Calculated properties

diamond-cubic Ge (Fd-3m), In on Ge's site next to N on Ge's site, at the measured lattice, charge -1, spin 1/2, about C3v symmetry, nucleus: Ge with 4 Ge at 2.45 to 2.46 Å, 9.72 Å from the atom with the most spin, mean of 3 alike / PBEsol on HSE06 geometries (remark: the cell is far too small for this state; sensitive to the k-mesh; rough, as it's sensitive to the k-mesh; the isotropic part lacks core polarization) / ⁷³Ge Fermi contact hyperfine interaction: -8.66 MHz / anisotropic ⁷³Ge hyperfine coupling constant b (A∥ = a + 2b): -0.14 MHz